DFT results

r2SCAN gives the vacancy–hydrogen complex (Vac_O–H_i) in m-hafnium dioxide (on the O site with 3 Hf neighbours at a mean 2.08 Å, net spin 1 μB at charge +2 and 0 μB at charge +1, in a metastable form at charge +1) (remark: one charge is never the lowest (negative U); the pair isn't bound at some charges; such barriers missed their lab check, and real ones can be far lower) a classical capture barrier from the configuration-coordinate curves (electron capture at charge +2) of 0.06 eV and a Marcus capture barrier (electron capture at charge +2) of 0.04 eV. PBEsol on r²SCAN geometries gives a neutral Al vacancy in RhAl (Pm-3m) (rich limits set by the pure elements or spontaneous vacancies, ignoring other compounds) (remark: not checked against measurements) a formation energy (Rh-rich) of 0.05 eV and a formation energy (Al-rich) of 1.98 eV. PBEsol on rescaled r²SCAN geometries gives an isolated [110] nanowire with a diameter of 1.04 nm, made of tantalum monocarbide (Fm-3m, cubic) (24 atoms per repeat, as Ta12C12, 300 K, current along the wire) (remark: not checked against measurements) a ballistic conductance of 6.76 G₀, a ballistic conductance per cross-sectional area of 0.626 ×10¹⁵ S/m², a ratio to the bulk's ballistic conductance per area of 0.578 and a ratio to the bulk's conductivity (at the same constant relaxation time) of 0.217. r²SCAN with a full core hole predicts that an O atom (neighbours Zn at 1.89 Å (which has 4 O), Zn at 1.92 Å (4 O), In at 2.03 Å (6 O)) in a-InGaZnO4 at a low density of 4.75 g/cm³ (defect-free, quenched sample 7, 1 eV broadening, energy scale calibrated to ZnO's measured peak) (remark: not checked against measurements; a learned potential made the glass) has a peak cross-section of the O K-edge absorption (1st of 2 peaks) of 0.88 Mb and a peak cross-section of the O K-edge absorption (2nd of 2 peaks) of 0.39 Mb. RPBE//r²SCAN+rVV10 gives the reaction NH3(g) → N(surface) + 3/2 H2(g) on clean CoSi2(111) (Si-Co-Si trilayer at the surface) after uptake of 12.8 N/nm² (1.10 nm² cell) (remark: not checked against measurements; a rebuilt layer, which a real surface needn't reach) a mean reaction energy (from zero up to this coverage) of 0.02 eV. optB88-vdW//rev-vdW-DF2 gives AlClI2* dissociating to AlI2* + Cl* on Al/Cu-terminated η2-CuAl(001) (b < c < a) (remark: the same calculation in rev-vdW-DF2 missed its lab check) an activation barrier from the adsorbed reactant of 0.30 eV and an energy of the transition state relative to the gas-phase reactant of -2.23 eV. HSE06 ΔSCF on r²SCAN geometries gives an O atom (neighbours Ga at 1.98 Å (which has 4 O), In at 2.10 Å (5 O), Zn at 2.11 Å (4 O); 2.47 Å from the defect) at an O vacancy holding one H (charge +1; as H on metal; the missing O was bonded to 1 In, 1 Ga and 1 Zn; nearest metals Ga at 1.8 Å, Zn at 2.0 Å, In at 2.2 Å, In at 3.3 Å and In at 3.7 Å) in amorphous In-Ga-Zn-O (In:Ga:Zn = 10:1:1) (remark: not checked against measurements; a learned potential made the glass; the structure isn't a minimum in HSE06; without the cell's charged background, about 0.2 eV higher per unit of positive charge) a core-level O 1s binding-energy shift (relative to its element's mean in the defect-free film) of -0.03 eV. PBE0-D3(BJ)/SMD//B3LYP-D4 with no outer waters predicts that the aqueous conversion of [Ce(C6H6O7)(H2O)6]⁺ (capped square antiprismatic, doublet, ligand bound by 1 alcohol OH and 2 carboxyl O, protonated at carboxyl O and coordinated alcohol O) to [Ce(C6H6O7)(H2O)5]⁺ (square antiprismatic, doublet, ligand bound by 1 alcohol OH and 2 carboxyl O, protonated at carboxyl O and coordinated alcohol O) (balanced by liquid water; ligand, in any protonation state: citrate) (remark: not checked against measurements) has a standard Gibbs energy change at 25 °C of 5.1 kJ/mol.